Computed values

At the rev-vdW-DF2 level, the (001) face of NbTa₁₀ [C2/m] (7.1 Å slab) shows a density of states within about 0.2 eV of the Fermi level of 1.025 states/eV per atom. According to DFT-PBEsol, Pb_Ga in GaZr₂Sb₃ [P-4m2] (1-in-4 replacement) has a substitution energy of 1.1 eV. According to DFT-HSE06, the (010) surface of Mn2Fe3Al3 [Immm] (7.9 Å film) has a density of states within about 0.2 eV of the Fermi level of 0.267 states/eV per atom, a spin polarisation near the Fermi level of -9.74 % and a largest spin moment on one atom of 3.475 μB. According to DFT-r2SCAN, the (11-20) face of Al₂CuAg₂ [R3m] (8.6 Å slab) has a surface energy of 1.1 J/m2. According to r2SCAN+D4+SOC, the (11-20) surface of Ba3Au [R-3m] (11.5 Å film) has a surface energy of 0.4 J/m2. At the DFT-HSE06 level, the (10-10) face of Al₃CoNb₂ [P6₃/mmc] (4.4 Å slab) shows a calculated band gap of 0.0 eV. At the optB88-vdW level, a 2D slab of Bi2Te3-type In₂Te₃ (1L) shows a density of states within about 0.2 eV of the Fermi level of 0.497 states/eV per atom. At the DFT-HSE06 level, W_Sc in InPt₂ScSr [I-4m2] (1-in-5 replacement) shows a density of states within about 0.4 eV of the Fermi level of 0.505 states/eV per atom.